Computed values

Formula; Symmetry; Functional; Result
silver bismuth selenide (AgBiSe2); R-3m; r2SCAN+rVV10 shifted to the HSE06 gap; "ordinary index no at 589 nm (E ⊥ c) 3.93; refractive index n in the crystallographic c direction at λ = 589 nm 3.55"
gallium trichloride (GaCl3); C2/m; r2SCAN+rVV10 shifted to the HSE06 gap; "b-axis refractive index at 589 nm 1.68; refractive index n at 3° from [100] (λ = 589 nm) 1.74; n (λ = 589 nm, E nearly ⊥ ab) 1.76"
LuBiO3; C2/c; r2SCAN shifted to the HSE06 gap; "b-axis refractive index at 589 nm 2.17; principal refractive index at 589 nm (axis inclined 20° to c) 2.22; refractive index n at 39° from [100] (λ = 589 nm) 2.23"
Na2CaPuCl8; P2/m; r2SCAN+rVV10 shifted to the HSE06 gap; "principal refractive index at 589 nm (axis inclined 44° to c) 1.82; b-axis refractive index at 589 nm 1.87; refractive index n at 45° from [100] (λ = 589 nm) 1.90"
Ca3CdBr6Cl2; C2/m; r2SCAN+rVV10 shifted to the HSE06 gap; "principal refractive index at 589 nm (axis inclined 32° to c) 1.83; b-axis refractive index at 589 nm 1.85; refractive index n at 28° from [100] (λ = 589 nm) 1.86"
BaAu2GeSeS3; P1; r2SCAN+rVV10 shifted to the HSE06 gap; "refractive index n at 48° from [010] (λ = 589 nm) 2.70; principal refractive index at 589 nm (axis inclined 64° to c) 2.84; refractive index n at 21° from [100] (λ = 589 nm) 2.90"
C4H9N3O6; P1; r2SCAN+rVV10 shifted to the HSE06 gap; "refractive index n at 46° from [010] (λ = 589 nm) 1.54; refractive index n at 38° from [100] (λ = 589 nm) 1.61; principal refractive index at 589 nm (axis inclined 41° to c) 1.62"
FeRh2Se4; C2/m; r2SCAN shifted to the HSE06 gap; "refractive index n at 45° from [100] (λ = 589 nm) 3.76; b-axis refractive index at 589 nm 4.02; principal refractive index at 589 nm (axis inclined 14° to c) 4.68"
NaPb2IO6; P21/c; r2SCAN shifted to the HSE06 gap + SOC; "RI at 589 nm (almost normal to the bc plane) 2.20; principal refractive index at 589 nm (axis inclined 3° to c) 2.21; b-axis refractive index at 589 nm 2.24"
Sr4NF5; Immm; r2SCAN shifted to the HSE06 gap; "RI at 589 nm (along a) 1.77; b-axis refractive index at 589 nm 1.73; refractive index n in the crystallographic c direction at λ = 589 nm 1.76"
RbGdFeO3; P21/m; r2SCAN+U shifted to the HSE06 gap; "refractive index at 589 nm normal to the ab plane 1.82; b-axis refractive index at 589 nm 2.04; RI at 589 nm (along a) 2.05"
ZnCoF5; P21/c; r2SCAN+U shifted to the HSE06 gap; "principal refractive index at 589 nm (axis inclined 25° to c) 1.58; refractive index n at 46° from [100] (λ = 589 nm) 1.66; b-axis refractive index at 589 nm 1.69"
Cs2TlSb; Imm2; r2SCAN+rVV10 shifted to the HSE06 gap; "RI at 589 nm (along a) 2.95; b-axis refractive index at 589 nm 2.05; refractive index n in the crystallographic c direction at λ = 589 nm 2.75"
CrN2; P-6m2; r2SCAN shifted to the HSE06 gap; "ordinary index no at 589 nm (E ⊥ c) 4.98; refractive index n in the crystallographic c direction at λ = 589 nm 5.76"
RaMg2OsH8; P42/mmc; r2SCAN shifted to the HSE06 gap; "ordinary index no at 589 nm (E ⊥ c) 2.07; refractive index n in the crystallographic c direction at λ = 589 nm 2.12"
Fr3K(SeO3)2; P-3m1; r2SCAN shifted to the HSE06 gap; "ordinary index no at 589 nm (E ⊥ c) 1.75; refractive index n in the crystallographic c direction at λ = 589 nm 1.68"